nickelous bromide, two-dimensional structure | PBE | ionization potential 6.0 eV
dibismuth triselenide, two-dimensional structure | r²SCAN+D3(BJ) | ionization potential 6.2 eV
ZrAsBr, sheet | PBE (remark: doubtful) | ionization potential 6.2 eV
ordered W0.75Mo0.25O2, two-dimensional structure | PBEsol | ionization potential 6.5 eV
MnNiCl4, sheet | r²SCAN+rVV10 | ionization potential 6.7 eV
ordered WS0.5Se1.5, two-dimensional structure, +2% in-plane uniaxial strain perpendicular to the shortest lattice vector | HSE06@PBE (remark: doubtful) | ionization potential 5.3 eV
HfPtS2Se2, two-dimensional structure | PBE | ionization potential 5.4 eV
ScSbSeTe2, two-dimensional structure, in-plane εxx = εyy = -2.4% | PBEsol (remark: doubtful) | ionization potential 5.5 eV